Computed values

formula  case  functional  remark  result
amorphous HfO2 with 6.7 OH per nm²  tetrakis(dimethylamido)hafnium adsorbed on a full inhibitor layer of (3-aminopropyl)triethoxysilane (bound by APTES + H* → SiC7H18NO2* + C2H6O; 1.7 per nm²), less one molecule per cell,, 1.19 nm² cell  r2SCAN+rVV10  not checked against measurements; one patch of a glass that a learned potential made; the reference layer relaxed to a lower form  energy of molecular adsorption, with negative values meaning bound -1.46 eV
bare (100) face of TiN  reaction Mo(cht)(CO)3 → Mo(cht)(CO)2* + CO* (and then CO leaves to the gas; Mo(cht)(CO)3 = tricarbonyl(cycloheptatriene)molybdenum) at a full inhibitor layer of ethanol (bound by EtOH → C2H5O* + ½ H2; 6.7 per nm²), at a gas pressure of 10 Pa, in a 1.78 nm² simulation cell  transition-state theory on r2SCAN+rVV10  not checked against measurements; a higher saddle may lie on the way; from a constrained structure, not a true saddle; its electronic state is in doubt; with estimated vibrations  Arrhenius activation energy of the surface reaction starting from the adsorbed state at 250 °C 2.22 eV; lg(A/s⁻¹) for the forward reaction of the adsorbed reactant, T = 250 °C 10.8; lg(k/s⁻¹) for the reaction starting from the adsorbed state, 250 °C -10.5